Hg3Zn2Te5 (I-4m2), +2.4% uniaxial strain along [001], other dimensions held
functional: B3PW91
calculated band gap: 0.78 eV

RhIrMnHf (F-43m)
functional: mBEEF
calculated band gap: 0.00 eV